DFT results

individual Sb adatom on the (2×1) reconstruction of Si(100) with all dimer atoms singly H-terminated by transition-state theory on rev-vdW-DF2 with r²SCAN+rVV10's prefactor (remark: the same calculation in r2SCAN+rVV10 missed its lab check on barriers) -> rate per path of hopping in the second easiest direction (25 °C) 1.1e-18 s⁻¹, rate per path of hopping in the second easiest direction (100 °C) 1.6e-12 s⁻¹, rate per path of hopping in the second easiest direction (250 °C) 1.5e-05 s⁻¹, rate per path of hopping in the second easiest direction (400 °C) 0.12 s⁻¹
a single B adatom on Rh(110) by transition-state theory on PBEsol (remark: the same calculation in r2SCAN+rVV10 missed its lab check on barriers) -> rate per path of hopping in the second easiest direction (25 °C) 2.4e-11 s⁻¹, rate per path of hopping in the second easiest direction (100 °C) 1.3e-06 s⁻¹, rate per path of hopping in the second easiest direction (250 °C) 0.31 s⁻¹, rate per path of hopping in the second easiest direction (400 °C) 300 s⁻¹